Simulation summary

At the r²SCAN+rVV10//rev-vdW-DF2 level, SiH₃SiH₂SiH₂ adsorbed on Si-terminated IrSi(011) (axes b < a < c) with 8.9 Cl per nm² adsorbed beforehand (1.57 nm² cell) (remark: the same calculation in rev-vdW-DF2 missed its lab check on clean surfaces; an adsorbate has partly split; an adsorbed state may be short-lived) shows a change in adsorption energy relative to the clean surface (positive = weaker binding) of 1.37 eV.
At the r²SCAN+rVV10//rev-vdW-DF2 level, CHOH on Rh(111) + 2.5 Me-amd/nm² precoverage (1.57 nm² cell, Me-amd: N,N'-dimethylacetamidinate) (remark: the same calculation in rev-vdW-DF2 missed its lab check on clean surfaces; the slab's lower magnetic state isn't used; the clean surface's cell may differ in width) shows a change in adsorption energy relative to the clean surface (positive = weaker binding) of -0.07 eV.
According to optB88-vdW//rev-vdW-DF2, Ru(cymene)(tmm) adsorbed on Ru(0001) precovered with 10.1 H per nm² (1.59 nm² cell, cymene: p-cymene, tmm: trimethylenemethane) (remark: the same calculation in rev-vdW-DF2 missed its lab check on clean surfaces; the search may have missed a lower arrangement of the layer) has a change in adsorption energy relative to the clean surface (positive = weaker binding) of 0.39 eV.
According to RPBE//rev-vdW-DF2, chd adsorbed on Mo(110) precovered with 2.9 (CH3)3CN per nm² (1.75 nm² cell, chd: 1,3-cyclohexadiene) (remark: the same calculation in rev-vdW-DF2 missed its lab check on clean surfaces; the clean surface's cell may differ in width) has a change in adsorption energy relative to the clean surface (positive = weaker binding) of 2.33 eV.